Compound	Symmetry	System	Theory	Result	measured
AlGa<sub>4</sub>Ni<sub>6</sub>Tl	I4/mmm	-	r²SCAN	density ρ 9.442 g/cc; mean nearest-neighbour (NN) spacing 2.494 Å; lattice parameter a 4.132 Å; cell parameter along the c axis 17.77 Å; mean Tl-site bond distance (CN = 14) 2.801 Å	-
SnTi<sub>3</sub>	Pm-3m	(001) plane strained biaxially by -0.8%	r²SCAN	density ρ 6.097 g/cc; mean nearest-neighbour (NN) spacing 2.914 Å; shortest Sn nearest-neighbour distance 2.914 Å; distance from tin to the furthest atom in its first coordination sphere 2.944 Å; strain perpendicular to the (001) plane 1.220 %	unstrained SnTi3 (P63/mmc): density 6 g/cm³